First-principles data

An O atom (bonded to 1 H at 0.96 Å, 1 Zn at 2.00 Å and 1 In at 2.29 Å; bonded to the added H; 6.0 Å into the amorphous InGaZn4O7 from the interface) at Sn on Zn's site with added H (charge +3; 6.2 Å into the amorphous InGaZn4O7 from the interface) in a stack of all-amorphous Al2O3-on-InGaZn4O7 stack was studied in r2SCAN ΔSCF on HSE06 geometries (remark: atoms' shifts narrowly missed their lab check; one small model of the interface; includes a wider rearrangement of the stack), where its core-level O 1s binding-energy shift (relative to the mean line inside the amorphous InGaZn4O7 without the defect) equals 2.63 eV.